DFT results

| compound | symmetry | case | functional | remark | result | experiment |
|---|---|---|---|---|---|---|
| Ag24 Cd7 O32 | I23 | - | r2SCAN | - | bulk modulus B_0 136 GPa | - |
| MgIn4Te4 | R-3m | pair: In Mg | a learned potential | - | ML-potential energy change for the most favourable interchange of two atoms (ML-relaxed cells, not DFT-relaxed) -0.05 eV; energy above the parent crystal of the most favorable other chemical ordering, from a machine-learning interatomic potential in cells optimized by it and not by DFT (smallest cells, or any if clearly below the parent) -4 meV/atom | - |
| Cl1 Cu3 O1 | Cmme | - | r2SCAN+D4 | - | formation enthalpy -0.5 eV per atom | - |
| Ba8Ag2SnTe5 | I4/mmm | - | r2SCAN+rVV10 | - | crystal density 5.01 g/cm³; energy relative to the most stable decomposition products 157 meV/atom; cohesive energy 3.87 eV per atom | - |
| Ce2 Ho3 O16 Pa3 | P-4m2 | - | HSE06 | 4f moments left out | net spin moment 0.0 μB/atom | - |
| double half-Heusler Ti2FeNiSb2 | - | - | r2SCAN | - | bulk modulus B_0 148 GPa | - |
| CuAs2O6 | C2/m | - | r2SCAN | - | crystal density 5.75 g/cm³; energy relative to the most stable decomposition products -11 meV/atom; cohesive energy 4.12 eV per atom | - |
| Ag8 F48 Mn7 Po1 | P1 | - | r2SCAN+U | - | volume 13 A^3/atom | - |
| MoO3 | Pbcn | - | HSEsol | - | formation enthalpy -1.9 eV per atom | MoO3 (molybdite, Pnma): formation enthalpy -745.2 kJ/mol, or -1.931 eV/atom (298 K) |
| Al2 Be1 Co3 | P4/mmm | - | r2SCAN | - | volume 10 A^3/atom | - |
| Cl1 In1(010) surface | Cmcm | - | HSE06, as a correction to r2SCAN+rVV10 | - | IP (HSE06) 4.29 eV; HSE06 electron affinity of the most stable surface 2.90 eV | - |
| RhPd4Ga2Ge | Pbam | - | r2SCAN+rVV10 | - | volume 14 A^3/atom | - |
| Cs2 In1 Pt2(0001) surface | P-3m1 | - | r2SCAN+rVV10 | - | surface energy γ 0.1 J m⁻² | - |
| Al1 Co3 O6(10-14) surface | R3 | treated as non-magnetic | r2SCAN | may be polar | surface energy γ 2.7 J m⁻² | - |
| O3 Ta1 Ti2(10-11) surface | P-62m | - | r2SCAN | - | surface energy γ 1.3 J m⁻² | - |
| Be2 Cu2 Ni1(100) surface | P4/mbm | treated as non-magnetic | r2SCAN | - | vacuum work function 4.7 eV | - |
| Be2 Mg1 Te3 | Cmc2_1 | - | r2SCAN | - | volume 26 A^3/atom | - |
| Pd2 S6 Ta3 | P6_3/mmc | - | r2SCAN | - | formation enthalpy -1.0 eV per atom | - |
| orpiment (As2S3) | P21/c | - | HSE06 | - | calculated electronic band gap 2.5 eV | band gap 2.6 eV (monoclinic) |
| Pr3Ta3N8 | P21/c | - | r2SCAN | 4f moments left out | net spin moment 0.0 μB/atom | - |
| La1 O3 V1(001) surface | Pnma | - | r2SCAN | - | VBM depth below vacuum 3.6 eV | - |
| Mg11 S16 Sc1 Zn4 | I4/mmm | - | r2SCAN | - | bulk modulus B_0 83 GPa | - |
| As4 Cs1 Ru4 Sr1 | P4/nmm | - | r2SCAN | - | volume 22 A^3/atom | - |
| Au1 Pd5 Sn2(112) surface | P4/mmm | - | RPBE | on (112), next to Pd | E_a(H2(g) dissociative adsorption, RPBE) 0.43 eV; H2 dissociation TS energy (RPBE) 0.43 eV; DFT-RPBE energy of side-by-side H2 dissociation products -0.45 eV | - |